Computed values

| compound | system | method | remark | EB(C 1s) (adsorbate-free surface E_vac = 0, calibrated to one experimental line) [eV] |
|---|---|---|---|---|
| OH- and H-passivated Si(100)-2×1 (one of each per dimer, OH lining one side of the row and H the other) | C atom (in C10H10Ni; bonded to H and 2 C, and to Si of the surface; one of 2 alike) of reacted NiCp2 (inserted into a surface Si-Si bond), areal coverage of 0.85 per square nanometer | r2SCAN ΔSCF on r2SCAN+rVV10 geometries | its lab check passed, but had no case like this; the surface is metastable, as it has a lower form; other products may be lower | 288.68 |
| fluorinated (001)-oriented m-HfO2 slab with 7.6 bridge-bonded F atoms per nm² | C atom (bonded to 2 H, C and Zn) of intact adsorbed ZnEt2, areal coverage of 0.95 per square nanometer | HSE06 ΔSCF on r2SCAN+rVV10 geometries | its lab check passed, but had no case like this; one of several forms of this termination; the surface is metastable, as it has a lower form | 289.07 |
| bare GaN (10-10) substrate | C atom (in C4H13N2Si; bonded to 3 H and N; C-N 1.45 Å; one of 2 alike) of reacted SiH(NMe2)3 (split into C4H13N2Si (on Ga and N) and C2H6N (on Ga)), areal coverage of 1.01 per square nanometer | PBEsol ΔSCF on r2SCAN+rVV10 geometries | its lab check passed, but had no case like this; other products may be lower | 290.64 |
| pristine (0001) facet of β-phase Si3N4 | C atom (bonded to H and 2 C) of intact adsorbed RuCp2, areal coverage of 0.67 per square nanometer | r2SCAN ΔSCF on r2SCAN+rVV10 geometries | its lab check passed, but had no case like this; the surface is metastable, as it has a lower form; partly dissociated, with a bond stretched by over 18%; less sure, as electrons probably drifted into a level that the hole pulls down | 289.93 |